First-principles data

Formula  Symmetry  Method  Result
LiSrSb  #187  r2SCAN, averaged at 300 K  ⟨m_h*⟩ 0.521 m_0
LaHfSbO6  #149  a calculation of effective masses (r2SCAN on HSE06's structure, without spin-orbit coupling)  ⟨m_h*⟩ 7.85 m_0; conduction-band density of states effective mass 0.57 m_0; smallest principal value of the conduction-band effective mass tensor 0.53 m_0; heaviest principal electron mass 0.73 m_0; energy separation to the next conduction band at the CBM 1.61 eV; hole DOS mass 19.34 m_0
InSn2I4Cl  #140  r2SCAN, averaged at 300 K  ⟨m_h*⟩ 1.13 m_0
ScI3  P63/mmc  r2SCAN+rVV10, averaged at 300 K  ⟨m_h*⟩ 0.96 m_0
ZrGeTe3Se  #11  r2SCAN, averaged at 300 K  ⟨m_h*⟩ 0.56 m_0
Ca2PtTe2Cl4  #164  r2SCAN, averaged at 300 K  ⟨m_h*⟩ 1.21 m_0
KTaN2  #122  a calculation of effective masses (r2SCAN on HSE06's structure, without spin-orbit coupling)  ⟨m_h*⟩ 1.10 m_0; hole effective mass in the lightest direction 0.94 m_0; m_h* along the heaviest direction 1.66 m_0; hole DOS mass 1.94 m_0; separation ΔE between the top valence band and the next lower band at the hole band edge 0.00 eV; minimum energy spacing between the highest and second-highest valence bands near the band edge 0.00 eV
β-CdIn2Se4  #82  r2SCAN+rVV10, averaged at 300 K  ⟨m_h*⟩ 0.77 m_0
Tl2SeO3  P-3  r2SCAN+rVV10, averaged at 300 K  ⟨m_h*⟩ 0.72 m_0
NbSeS3  #2  r2SCAN+rVV10, averaged at 300 K  ⟨m_h*⟩ 1.22 m_0
anti-Ruddlesden-Popper Ba4Sb2O  #139  r2SCAN, averaged at 300 K  ⟨m_h*⟩ 0.40 m_0
SrCuScSe3  #63  a calculation of effective masses (r2SCAN on HSE06's structure, without spin-orbit coupling)  ⟨m_h*⟩ 0.63 m_0; conduction-band density of states effective mass 0.87 m_0; smallest principal value of the conduction-band effective mass tensor 0.43 m_0; heaviest principal electron mass 1.46 m_0; energy separation to the next conduction band at the CBM 0.36 eV; hole DOS mass 0.77 m_0
double perovskite Pb2MgTeO6  #148  r2SCAN, averaged at 300 K  ⟨m_h*⟩ 1.44 m_0
tetragonal BiOBr  #129  r2SCAN+D4, averaged at 300 K  ⟨m_h*⟩ 1.24 m_0
Li2HfN2  #164  r2SCAN, averaged at 300 K  ⟨m_h*⟩ 0.592 m_0
Na2Ge(BO3)2  #166  r2SCAN, averaged at 300 K  ⟨m_h*⟩ 1.50 m_0